At the strained cells' levels (r²SCAN, without spin-orbit coupling) level, As2SrZn2 [#164] (temperature: 600, bands: hse06, carriers: electrons, doping: 19) shows a conduction-band deformation potential of 6.0 eV. At the strained cells' levels (r²SCAN, without spin-orbit coupling) level, BaHfS3 [Pnma] (temperature: 600, bands: hse06, carriers: electrons, doping: 19) shows a conduction-band deformation potential of 2.5 eV. At the strained cells' levels (r²SCAN, without spin-orbit coupling) level, BiGa3InKNa3Sb15 [#6] (temperature: 600, bands: hse06, carriers: electrons, doping: 19) shows a conduction-band deformation potential of 3.2 eV. According to strained cells' levels (r²SCAN, without spin-orbit coupling), alpha-PbO2-type GeO2 [#60] (temperature: 300, bands: hse06, carriers: electrons, doping: 19) has a conduction-band deformation potential of 14.1 eV. At the strained cells' levels (r²SCAN, without spin-orbit coupling) level, HgTe6 [C2] shows a conduction-band deformation potential of 1.6 eV.